First-principles data

reduced-density amorphous InGaZnO4 (ρ = 5.24 g cm⁻³), Zn atom (bonded to 4 O; 2.48 Å from the defect) at interstitial H (charge +1; as a hydroxyl; nearest metals Zn at 2.5 Å, Zn at 2.5 Å, In at 2.8 Å, In at 2.8 Å and Ga at 2.9 Å)
functional: DFT-r2SCAN
remark: such values missed their lab check; a learned potential made the glass; includes a lasting rearrangement of the glass
quadrupole coupling C_Q of ⁶⁷Zn: -23.4 MHz
field-gradient asymmetry η: 0.37

amorphous multicomponent oxide with In, Ga and Zn cations in a mole ratio of 1:1:2, Zn atom (bonded to 4 O; 2.88 Å from the defect) at interstitial H (charge -1; as a hydroxyl; nearest metals Zn at 2.5 Å, In at 2.6 Å, Zn at 2.6 Å, Zn at 2.9 Å and Zn at 3.0 Å)
functional: LAK on r2SCAN geometries
remark: such values missed their lab check; a learned potential made the glass; it may ionize in a larger cell; metals trap two of the electrons, and in HSE06 such forms are almost never as stable as charge +1; includes a lasting rearrangement of the glass
quadrupole coupling C_Q of ⁶⁷Zn: -16.0 MHz

amorphous multicomponent oxide with In, Ga and Zn cations in a mole ratio of 4:1:1, Zn atom (bonded to 4 O at 1.89 to 2.06 Å), defect-free, melt-quenched sample 1
functional: DFT-r2SCAN
remark: such values missed their lab check; a learned potential made the glass; the sign means little, as η is near 1
quadrupole coupling C_Q of ⁶⁷Zn: -20.4 MHz
field-gradient asymmetry η: 0.99

amorphous In-Zn-O with In:Zn = 1:5, Zn atom (bonded to 4 O at 1.91 to 1.98 Å) (the higher in coupling of 2 such), defect-free, melt-quenched sample 2
functional: r2SCAN with semicore states
remark: such values missed their lab check; a learned potential made the glass
quadrupole coupling C_Q of ⁶⁷Zn: 26.2 MHz

amorphous multicomponent oxide with In, Ga and Zn cations in a mole ratio of 4:2:3, Zn atom (bonded to 5 O; 2.72 Å from the defect) at interstitial H (charge +1; as a hydroxyl; nearest metals Zn at 2.3 Å, Zn at 2.6 Å, Zn at 2.7 Å, In at 2.8 Å and In at 2.8 Å)
functional: DFT-r2SCAN
remark: such values missed their lab check; a learned potential made the glass
quadrupole coupling C_Q of ⁶⁷Zn: 7.1 MHz
field-gradient asymmetry η: 0.84

amorphous Ga-Zn-O with Ga:Zn = 1:1, Zn atom (bonded to 4 O; 3.75 Å from the defect) at an O vacancy holding two H (charge +2; as one H on metal and a hydroxyl; the missing O was bonded to 2 Ga and 1 Zn; nearest metals Ga at 1.7 Å, Ga at 2.1 Å, Zn at 2.2 Å, Zn at 3.3 Å and Zn at 3.5 Å)
functional: HSE06 on r2SCAN geometries
remark: such values missed their lab check; a learned potential made the glass
quadrupole coupling C_Q of ⁶⁷Zn: 30.5 MHz

amorphous In-Ga-Zn oxide (In:Ga:Zn = 5:1:6), Zn atom (bonded to 5 O; 2.77 Å from the defect) at interstitial H (charge +1; as a hydroxyl; nearest metals Zn at 2.4 Å, Zn at 2.4 Å, In at 2.5 Å, Zn at 2.8 Å and In at 2.9 Å)
functional: LAK on r2SCAN geometries
remark: such values missed their lab check; a learned potential made the glass
quadrupole coupling C_Q of ⁶⁷Zn: 22.7 MHz

amorphous multicomponent oxide with In, Ga and Zn cations in a mole ratio of 1:1:4, Zn atom (neighbours O at 1.91, 2.03 and 2.13 Å; H at 1.63 Å; nearest metal Zn at 2.93 Å; 1.63 Å from the defect) at interstitial H (charge -1; as H on metal; nearest metals Zn at 1.6 Å, Zn at 2.0 Å, Zn at 2.5 Å, Zn at 2.7 Å and Zn at 3.1 Å)
functional: LAK on r2SCAN geometries
remark: such values missed their lab check; a learned potential made the glass; usually not the lowest form at this charge
quadrupole coupling C_Q of ⁶⁷Zn: -26.8 MHz
field-gradient asymmetry η: 0.29

amorphous In-Zn oxide (In:Zn = 1:3), Zn atom (bonded to 4 O at 1.94 to 2.02 Å) (the highest in coupling of 3 such), defect-free, quenched sample 4
functional: DFT-r2SCAN
remark: such values missed their lab check; a learned potential made the glass
quadrupole coupling C_Q of ⁶⁷Zn: 22.1 MHz
field-gradient asymmetry η: 0.68

amorphous Ga-Zn-O with Ga:Zn = 1:5, Zn atom (bonded to 4 O; 2.50 Å from the defect) at interstitial H (charge -1; as a hydroxyl; nearest metals Zn at 2.5 Å, Zn at 2.6 Å, Zn at 2.7 Å, Zn at 3.0 Å and Zn at 3.0 Å)
functional: LAK on r2SCAN geometries
remark: such values missed their lab check; a learned potential made the glass; it may ionize in a larger cell; metals trap two of the electrons, and in HSE06 such forms are almost never as stable as charge +1; the sign means little, as η is near 1
quadrupole coupling C_Q of ⁶⁷Zn: -31.5 MHz

amorphous multicomponent oxide with In, Ga and Zn cations in a mole ratio of 5:1:3, Zn atom (bonded to 4 O; 3.88 Å from the defect) at an O vacancy (charge +2; the missing O was bonded to 3 In and 1 Ga; nearest metals In at 2.3 Å, In at 2.3 Å, Ga at 2.5 Å, In at 2.6 Å and In at 3.4 Å)
functional: DFT-r2SCAN
remark: such values missed their lab check; a learned potential made the glass; the sign means little, as η is near 1
quadrupole coupling C_Q of ⁶⁷Zn: -12.0 MHz
field-gradient asymmetry η: 0.99

amorphous multicomponent oxide with In, Ga and Zn cations in a mole ratio of 1:3:2, Zn atom (bonded to 4 O; 3.79 Å from the defect) at an O vacancy (charge 0; the missing O was bonded to 3 In and 1 Ga; nearest metals Ga at 1.7 Å, In at 2.2 Å, In at 2.5 Å, In at 2.6 Å and Zn at 3.1 Å)
functional: DFT-r2SCAN
remark: such values missed their lab check; a learned potential made the glass
quadrupole coupling C_Q of ⁶⁷Zn: 18.1 MHz
field-gradient asymmetry η: 0.23

amorphous In-Ga-Zn oxide (In:Ga:Zn = 2:2:1), Zn atom (neighbours O at 1.90, 1.94, 1.97 and 2.01 Å; nearest metal Ga at 2.67 Å; 2.49 Å from the defect) at interstitial H (charge +1; as a hydroxyl; nearest metals Zn at 2.3 Å, Zn at 2.5 Å, In at 2.7 Å, Ga at 2.9 Å and Ga at 3.0 Å)
functional: DFT-r2SCAN
remark: such values missed their lab check; a learned potential made the glass; includes a lasting rearrangement of the glass
quadrupole coupling C_Q of ⁶⁷Zn: -22.7 MHz
field-gradient asymmetry η: 0.38

amorphous multicomponent oxide with In, Ga and Zn cations in a mole ratio of 1:3:6, Zn atom (bonded to 5 O; 3.50 Å from the defect) at an O vacancy holding one H (charge -1; as H on metal; the missing O was bonded to 1 Ga and 2 Zn; nearest metals Ga at 1.5 Å, Zn at 1.7 Å, Zn at 1.8 Å, Zn at 2.7 Å and Ga at 3.3 Å)
functional: HSE06 on r2SCAN geometries
remark: such values missed their lab check; a learned potential made the glass; metals trap two of the electrons, and in HSE06 such forms are almost never as stable as charge +1; the sign means little, as η is near 1
quadrupole coupling C_Q of ⁶⁷Zn: 13.8 MHz

amorphous multicomponent oxide with In, Ga and Zn cations in a mole ratio of 2:1:1, Zn atom (bonded to 4 O; 3.75 Å from the defect) at interstitial H (charge +1; as a hydroxyl; nearest metals In at 2.6 Å, In at 2.8 Å, Ga at 2.8 Å, In at 2.9 Å and Ga at 3.1 Å)
functional: DFT-r2SCAN
remark: such values missed their lab check; a learned potential made the glass
quadrupole coupling C_Q of ⁶⁷Zn: 9.3 MHz
field-gradient asymmetry η: 0.68